Calculated properties

first intermediate formed when HF2⁻ cleaves the Si-N bond of Si(NH2)2F-NHSiH3 (a silicon nitride model cluster) in water, 4 further explicit waters, etchant at 1 mol/L, associative path; at this point: adduct by ωB97M-V/SMD//B3LYP-D4 -> Wiberg bond index (WBI) for the Si-N bond to the departing group 0.75, q_IAO(central Si) 1.83 e, q_IAO(leaving N) -1.19 e
dried amorphous SiO2, with strained, exposed Si and 1.4 free OH per nm², band of the rock of CH3 bonded to Si (mixed with the antisymmetric Si-C stretch of CH3 bonded to Si; the 2nd highest in wavenumber of 3 such; 2 modes per cell) at the reacting site after the step O-H* + SiMe3(NMe2) → O-SiMe3* + HNMe2, 1.5 nm² cell by rev-vdW-DF2 (remark: such values missed their lab check in r2SCAN+rVV10; one small patch, and a learned potential made the glass; the product may have lower forms) -> intensity-weighted band center in the harmonic approximation 748 cm^-1
α-AlF3, Sn at the Al position, μ_i = μ_i(pure element) for every species by r2SCAN with HSE06 band edges (remark: not checked against measurements) -> formation energy ΔE_f with the Fermi level at the center of the bandgap 6.08 eV, thermodynamically stable charge state at E_F = E_VBM + E_g/2 1 e
beta-Mn-type Mo3Al2C, r2SCAN-optimized geometry by LAK -> mean Fermi velocity v_F 2.29 ×10⁵ m/s
a-InGaZnO4 model prepared by cooling at 3 K/ps, In atom (neighbours O at 2.07, 2.08, 2.15, 2.19 and 2.30 Å; nearest metal Ga at 3.04 Å; 4.04 Å from the defect) at an O vacancy (charge +1; the missing O was bonded to 1 In, 1 Ga and 1 Zn; nearest metals Ga at 1.9 Å, In at 2.1 Å, Zn at 2.2 Å, Ga at 3.6 Å and Ga at 3.7 Å) by r²SCAN (remark: a learned potential made the glass; this form is never the stable one in HSE06) -> atomic s spin population ρ_s in the PAW sphere 0.002 electrons, p contribution to the atom's net spin in its projector augmented-wave (PAW) sphere 0.000 electrons, n_d↑ − n_d↓ in the atom's PAW sphere 0.000 electrons
Co (P6_3/mmc, hexagonal), (0001) cleavage through a layer of interstitial H, 9.56 H atoms/nm² (1 per 2 primitive surface cells), charge-neutral supercell, cleaved between atomic layers 1.98 Å apart by PBEsol -> change in relaxed work of separation per H atom (bulk-to-surface segregation energy, negative if embrittling) -0.59 eV, relative change in relaxed cleavage energy compared with the pristine crystal -17.9 %
bare amorphous HfO2, reaction HfCl4 → HfCl3* + Cl*, 1.19 nm² cell by r2SCAN+rVV10 (remark: an unconfirmed saddle; one patch of a glass that a learned potential made; other bonds change too) -> d_TS(Hf–O) of the bond formed in the reaction 2.01 Å, d_TS(Cl–Hf) of the bond formed in the reaction 2.98 Å, d_TS(Hf–Cl) of the bond cleaved in the reaction 2.58 Å, lower limit of the transition-state imaginary frequency 15 cm^-1
isolated slab with 8 metal-atom layers built from bulk P42/nmc Hf0.5Zr0.5O2 in the (100) orientation, indexing cell: 3.6 × 3.6 × 5.2 Å, cation order: alternating Hf/Zr planes, biaxial strain: +3%, adsorbates: none by r2SCAN on r2SCAN+rVV10 geometries (remark: not checked against measurements) -> parent-crystal energy at the film's strain, referenced to the bulk monoclinic P21/c phase at zero strain 142.4 meV per cation
HfSiO4 (I4_1/amd, tetragonal), complex formed by the H interstitial and the H interstitial, charge -1, spin 1/2, about C2 symmetry, nucleus: O with 1 Si at 1.63 Å and 2 Hf at 2.16 to 2.22 Å, 2.4 Å from the atom with the most spin, mean of 2 alike by r2SCAN on HSE06 geometries (remark: this charge is never the stable one) -> C_Q(¹⁷O) -2.76 MHz, net spin within the atom's Voronoi cell 0.024 electrons
AlCl3* + ScBr3* -> AlBrCl3* + ScBr2* on Al/Sc-terminated Al3Sc (111) by RPBE//rev-vdW-DF2 (remark: this method puts whole depositions too far uphill) -> Δ_rE for separately adsorbed species 1.17 eV
gas-phase reaction AlH2(CH3) → AlH(CH3) + H by a collision-limit estimate on r2SCAN-D4//PBE0-D3(BJ) with Lindemann falloff (remark: not checked against measurements) -> log₁₀ k_ub (s⁻¹), upper bound at T = 300 °C and p(N2) = 100 Pa -14.6
(111) surface of iridium carrying 1.0 F per nm² on the terrace, etch step *IrF4 + *F → IrF5(g) (the Ir is an adatom, and takes F from the terrace), A = 1.02 nm² per surface cell by rev-vdW-DF2//r2SCAN+rVV10 (remark: not checked against measurements; other bonds change too) -> reaction energy excluding product desorption 0.34 eV